First-principles data

compound	symmetry	system	method	remark	result
TiSi2	Fddd	P in an interstitial position, lattice parameters ordered a < b < c	LAK + defect scattering theory	not checked against measurements; a host atom left its site as it relaxed	residual resistivity in the dilute limit (averaged over directions) 11.1 μΩ cm per at.%
amorphous Ga2O3	-	O atom (neighbours Ga at 1.82 Å (which has 4 O), Ga at 1.84 Å (4 O), Ga at 2.04 Å (4 O); 2.53 Å from the defect) at an O vacancy holding two H (charge 0; as two H on metals; the missing O was bonded to 3 Ga; nearest metals Ga at 1.8 Å, Ga at 1.8 Å, Ga at 2.5 Å, Ga at 3.1 Å and Ga at 3.5 Å)	LAK ΔSCF on r2SCAN geometries	not checked against measurements; a learned potential made the glass	core-level O 1s binding-energy shift (relative to its element's mean in the defect-free film) -0.58 eV
the gas-phase ligand exchange GeCl4 + AlH3 → GeHCl3 + AlH2Cl	-	-	ωB97X-D3(BJ)	-	Ge-Cl distance (reacting bond in the first reactant) 2.11 Å; Ge-Cl Mayer bond order (reacting bond in the first reactant) 1.12; Hirshfeld charge on the Ge in the first reactant 0.42 e; Al-H distance (reacting bond in the second reactant) 1.59 Å; Al-H Mayer bond order (reacting bond in the second reactant) 0.95; Hirshfeld charge on the Al in the second reactant 0.49 e
(0001) surface of β-Si3N4 covered by 6.0 NH2 and 6.0 NH per nm²	-	reaction N-H* + AlEt3 → N-AlEt2* + C2H6 (first ligand exchange), 1.50 nm² surface cell	ωB97M-V//r2SCAN+rVV10	r2SCAN+rVV10 missed its lab check on barriers	activation barrier (from the adsorbed state) 1.34 eV; transition-state energy (relative to the separated reactants) -0.29 eV; reverse barrier (from the adsorbed products) 1.43 eV
atomic H adsorbed on 4H-SiC(0001), with one OH on each top Si atom	-	adsorbate surface density 1.02 × 10¹⁸ m⁻²	HSE06-D3//r2SCAN+rVV10	not checked against measurements; an idealized termination	adsorption energy (negative if bound) -0.02 eV; adsorption energy (against half a free H2 molecule) 2.24 eV
the gas-phase reaction SiMe3(CF3) → SiMe2(CF3) + Me	-	-	a collision-limit estimate on ωB97M(2)//PBE0-D3(BJ)	not checked against measurements	log10 of an upper bound on the high-pressure rate constant in s⁻¹ (200 °C) -25.0; log10 of an upper bound on the high-pressure rate constant in s⁻¹ (300 °C) -17.3; log10 of an upper bound on the high-pressure rate constant in s⁻¹ (400 °C) -11.9
amorphous In-Ga oxide (In:Ga = 1:5)	-	Ga atom (bonded to 4 O; 3.61 Å from the defect) at an O vacancy holding one H (charge +1; as H on metal; the missing O was bonded to 3 Ga; nearest metals Ga at 2.0 Å, Ga at 2.2 Å, Ga at 2.7 Å, Ga at 3.0 Å and Ga at 3.3 Å)	r2SCAN	such values missed their lab check; a learned potential made the glass; includes a lasting rearrangement of the glass	quadrupole coupling C_Q of ⁷¹Ga 19.0 MHz; field-gradient asymmetry η 0.66
AlSb	-	Ge incorporated on the Sb sublattice, [defect] = 1×10²⁰ cm⁻³, q = -1, ignoring scattering from mobile carriers	PBEsol (partly with r2SCAN force constants) + T-matrix and Boltzmann transport	the same calculation in r2SCAN missed its lab check on dopants that give free carriers; the defect's scattering is probably a little low	reduction of the lattice thermal conductivity at 300 K 20 %; added thermal resistivity at 300 K 6.0 m K/kW